hexagonal La₂O₃, F incorporated on the O sublattice next to Ge incorporated on the La sublattice | DFT-HSE06 | trap level Et − Ev (2+/0): 3.33 eV | trap depth Ec − Et (2+/0): 1.98 eV
ScInS2 in R-3m, interstitial In | r2SCAN with HSE06 band edges | trap level Et − Ev (+/-): 0.60 eV | trap depth Ec − Et (+/-): 0.23 eV